Relaxed structures from a DFT study of Ge on Al's site next to Mg on Al's site in AlN (P63mc)

They can include metastable forms, forms that only their symmetry keeps from distorting, and reference structures, such as a clean host or a free molecule. Many lattices were held, and may come from another functional. Learned potentials proposed many of the starting structures, and made any amorphous part.

A supercell with the defect (78 Al, 1 Ge, 1 Mg and 80 N atoms), relaxed in r2SCAN:
160
Lattice="-12.4285 0 0 6.2142 -5.3817 9.9579 -1.5536 13.4542 0" pbc="T T T"
Al -12.429 1.793 0.003
Al -9.327 1.793 0.01
Al -3.103 1.792 0.005
Al -10.873 4.483 0
Al -7.77 4.488 0.004
Al -4.661 4.486 -0.001
Al -9.323 7.177 0.002
Al -10.873 9.867 0.002
Al -7.77 9.867 0.004
Al -1.55 9.871 0.015
Al -12.427 12.561 0.002
Al -9.325 12.554 0.021
Al -6.21 12.556 0.009
N -10.865 -0.891 1.889
N -7.767 -0.901 1.911
N -4.662 -0.902 1.906
N -1.561 -0.891 1.886
N -9.321 1.796 1.905
N -6.216 1.792 1.891
N -3.106 1.797 1.904
N 0.001 1.793 1.903
N -10.874 4.482 1.899
N -7.771 4.488 1.904
N -4.66 4.485 1.904
N -1.553 4.483 1.902
N -9.323 7.178 1.902
N -6.214 7.177 1.903
N -3.107 7.166 1.885
N 0.001 7.166 1.888
N -10.867 9.872 1.888
N -7.768 9.867 1.899
N -4.665 9.869 1.892
N -1.553 9.868 1.917
Al -10.872 0.896 2.497
Al -7.767 0.897 2.489
Al -4.663 0.897 2.482
Al -1.554 0.896 2.494
Al -9.322 3.587 2.493
Al -6.218 3.582 2.478
Al -3.107 3.585 2.487
Al 0.003 3.585 2.487
Al -10.875 6.275 2.49
Al -7.772 6.279 2.488
Al -4.662 6.276 2.455
Al -1.551 6.28 2.451
Al -9.323 8.974 2.495
Al -6.216 8.975 2.49
Al -3.116 8.964 2.463
Al 0.017 8.964 2.501
Al -10.879 11.659 2.499
Al -7.767 11.659 2.498
Al -4.656 11.662 2.49
Al -1.553 11.683 2.502
N -3.215 8.893 4.348
N -9.321 -1.792 4.395
N -6.212 -1.792 4.395
N -3.101 -1.798 4.391
N -0.002 -1.66 4.351
N -7.765 0.898 4.391
N -4.662 0.898 4.387
N -1.567 0.923 4.391
N 1.566 0.923 4.394
N -9.315 3.589 4.392
N -6.216 3.587 4.384
N -3.111 3.594 4.39
N -0.003 3.597 4.39
N -7.762 6.276 4.388
N -4.663 6.263 4.388
N -1.57 6.284 4.386
N 1.561 6.253 4.389
N 0.109 8.905 4.351
N -9.301 8.969 4.391
N -6.23 8.97 4.39
Al -7.771 -0.898 4.981
Al -4.657 -0.897 4.978
Al -1.543 -0.878 4.978
Al 1.546 -0.88 4.977
Al -9.314 1.798 4.983
Al -6.215 1.789 4.977
Al -3.113 1.796 4.979
Al 0 1.793 4.977
Al -7.768 4.483 4.979
Al -4.668 4.453 4.985
Al -1.556 4.463 4.985
Al 1.56 4.474 4.984
Al -9.323 7.176 4.975
Al -6.238 7.19 4.983
Ge -3.123 7.176 4.976
Al 0.037 7.189 4.981
Al -7.772 9.871 4.985
Al -4.686 9.867 4.985
Mg -1.533 9.886 4.973
Al 1.56 9.856 4.977
N -6.212 -3.588 6.883
N -3.109 -3.592 6.881
N 3.11 -3.59 6.883
N -7.766 -0.898 6.881
N -4.659 -0.898 6.879
N -1.556 -0.891 6.885
N 1.555 -0.892 6.885
N -6.213 1.794 6.878
N -3.11 1.798 6.879
N -0.002 1.797 6.879
N 3.111 1.797 6.885
N -7.765 4.486 6.878
N -4.662 4.484 6.877
N -1.556 4.488 6.877
N 1.555 4.481 6.883
N -9.32 7.174 6.876
N -6.213 7.176 6.875
N -3.111 7.17 6.867
N -0.001 7.171 6.879
N -0.002 -3.59 7.012
Al -6.214 -1.794 7.47
Al -3.103 -1.792 7.469
Al 0 -1.797 7.481
Al 3.103 -1.796 7.466
Al -7.767 0.894 7.467
Al -4.659 0.895 7.468
Al -1.555 0.897 7.469
Al 1.553 0.896 7.467
Al -6.219 3.584 7.473
Al -3.108 3.585 7.473
Al 0.002 3.585 7.47
Al 3.11 3.589 7.473
Al -7.772 6.277 7.471
Al -4.683 6.266 7.48
Al -1.531 6.271 7.481
Al 1.556 6.278 7.468
Al -6.216 8.973 7.475
Al -3.101 8.999 7.498
Al -0.004 8.975 7.484
Al 3.106 8.972 7.469
N -4.662 -4.484 9.368
N -1.57 -4.5 9.388
N 1.568 -4.494 9.39
N 4.664 -4.483 9.367
N -6.213 -1.794 9.37
N -3.106 -1.796 9.37
N -0.002 -1.778 9.39
N 3.107 -1.794 9.372
N -4.658 0.896 9.366
N -1.556 0.902 9.372
N 1.552 0.901 9.371
N 4.663 0.895 9.367
N -6.214 3.589 9.369
N -3.107 3.589 9.367
N -0.003 3.591 9.368
N 3.111 3.592 9.373
N -7.765 6.279 9.367
N -4.657 6.28 9.361
N -1.559 6.282 9.368
N 1.553 6.278 9.364
Al 0.001 -3.589 9.935
Al 3.109 1.793 9.943
Al 4.661 -0.901 9.954
Al -6.211 1.792 9.952
Al -0.003 1.797 9.955
Al 1.552 4.488 9.954
Al 3.106 7.178 9.955
